crystal & symmetry & method & remark & total magnetic moment per atom [μB per atom] \\
\hline
ReGaCl$_{8}$ & Cmcm, No. 63 & r²SCAN+rVV10 & the magnetic order is undecided & 0.20 \\